DFT results

Crystal & Case & Method & Remark & Initial-state O 1s core-level binding energy shift relative to the O average in the defect-free film [eV] & O 1s BE shift (initial state only, same atom, defective minus pristine) [eV] \\
\hline
amorphous InGaZnO4 & O atom (bonded to 1 In and 2 Ga; 3.27 Å from the defect) at an O vacancy holding one H (charge +1; as H on metal; the missing O was bonded to 3 In and 1 Zn; nearest metals Zn at 1.9 Å, In at 2.0 Å, In at 2.4 Å, In at 2.4 Å and Ga at 3.5 Å) & r²SCAN & not checked against measurements; a learned potential made the glass; without the cell's charged background, about 0.2 eV higher per unit of positive charge; with the core hole its sign may differ & 0.03 & -0.01 \\